Simulation summary

RPBE on rescaled r²SCAN geometries predicts that an I interstitial defect (I(i)) in cubic TiN (space group Fm-3m) (kick-out configuration with I on the N site, in equilibrium with 1 bar I2, provided no compound precipitates) (remark: not checked against measurements; the small cell strains the interstitial, raising its energy) has a log10 of the solubility in I atoms per host atom (100 °C) of -195.8, a log10 of the solubility in I atoms per host atom (400 °C) of -110.6 and a log10 of the solubility in I atoms per host atom (800 °C) of -71.1.
r²SCAN predicts that an I interstitial defect (I(i)) in cubic Cu (space group Fm-3m) (host Cu forced off its site and replaced there by I, exposed to 1 bar HI + 1 bar H2, compound formation suppressed) (remark: not checked against measurements; the small cell strains the interstitial, raising its energy) has a log10 of the solubility in I atoms per host atom (100 °C) of -90.5, a log10 of the solubility in I atoms per host atom (400 °C) of -51.9 and a log10 of the solubility in I atoms per host atom (800 °C) of -33.9.